crystal  case  theory  remark  result
gaseous Ir(Me-amd)2  name: bis(N,N'-dimethylacetamidinato)iridium  PBE0-D3(BJ)//ωB97X-D3(BJ)  not checked against measurements; more diffuse functions might bind the anion more  adiabatic electron affinity 0.05 eV; anion vertical detachment energy 0.16 eV
gaseous CuCp2  name: bis(cyclopentadienyl)copper  PBE0-D3(BJ)//ωB97X-D3(BJ)  not checked against measurements; the double hybrid and the other functionals disagree  adiabatic electron affinity (the anion is rearranged) 2.08 eV
gaseous NbFCl  name: chlorofluoroniobium  CCSD(T)//ωB97X-D3(BJ)  not checked against measurements; a ground state's spin is unsure  adiabatic electron affinity 1.23 eV; anion vertical detachment energy 1.26 eV
gaseous Hf(OEt)4  name: tetraethoxohafnium  ωB97M-V//ωB97X-D3(BJ)  not checked against measurements; the ion is at best metastable  adiabatic electron affinity -0.73 eV; anion vertical detachment energy 1.13 eV
gaseous CHCl=CHCl  name: (Z)-1,2-dichloroethylene  ωB97M-V//ωB97X-D3(BJ)  not checked against measurements  adiabatic electron affinity (the anion is much stretched) 0.04 eV; anion vertical detachment energy (the anion is much stretched) 2.68 eV
gaseous WO(OH)  name: hydroxooxotungsten  PBE0-D3(BJ)//ωB97X-D3(BJ)  not checked against measurements; a ground state's spin is unsure  adiabatic electron affinity 1.25 eV; anion vertical detachment energy 1.35 eV
gaseous SbH2(vinyl)  name: dihydrido(vinyl)antimony  B2GP-PLYP-D3(BJ)//ωB97X-D3(BJ)  not checked against measurements; the ion is at best metastable  adiabatic electron affinity -0.57 eV; anion vertical detachment energy 0.50 eV
gaseous IrH2  name: iridium dihydride  ωB97M-V//ωB97X-D3(BJ)  not checked against measurements; a ground state's spin is unsure  adiabatic electron affinity 0.74 eV; anion vertical detachment energy 0.72 eV
gaseous SnH3(NMe2)  name: (dimethylamido)trihydridotin  ωB97M-V//ωB97X-D3(BJ)  not checked against measurements; the ion is at best metastable  adiabatic electron affinity -0.21 eV; anion vertical detachment energy 1.26 eV
gaseous Ru(allyl)  name: (allyl)ruthenium  B2GP-PLYP-D3(BJ)//ωB97X-D3(BJ)  not checked against measurements; a ground state's spin is unsure; lacks the spin-orbit correction  adiabatic electron affinity 0.35 eV
gaseous CF3SF5  name: trifluoromethylsulfur pentafluoride  PBE0-D3(BJ)//ωB97X-D3(BJ)  this method's mean absolute error is over its lab check's limit  adiabatic electron affinity 1.48 eV
gaseous FeH(CO)3  name: tricarbonylhydridoiron  ωB97M-V//ωB97X-D3(BJ)  not checked against measurements; the double hybrid and the other functionals disagree; a ground state's spin is unsure  adiabatic electron affinity 1.53 eV
gaseous C4H7 (SMILES [CH]1CCC1)  -  ωB97M-V//ωB97X-D3(BJ)  not checked against measurements; the ion is at best metastable  adiabatic electron affinity -0.12 eV
gaseous CrMe  name: methylchromium  CCSD(T)//ωB97X-D3(BJ)  not checked against measurements; spin-contaminated  adiabatic electron affinity 0.58 eV; anion vertical detachment energy 0.58 eV
gaseous BH3(PH3)  name: trihydrido(phosphine)boron  B2GP-PLYP-D3(BJ)//ωB97X-D3(BJ)  not checked against measurements; the ion is at best metastable; a dipole-bound anion wouldn't show in this basis  adiabatic electron affinity (the anion is in loosely held pieces) -0.30 eV
gaseous SnMe3(OCH2CF3)  name: trimethyl(2,2,2-trifluoroethoxo)tin  ωB97M-V//ωB97X-D3(BJ)  not checked against measurements; the ion is at best metastable; a dipole-bound anion wouldn't show in this basis  adiabatic electron affinity -0.01 eV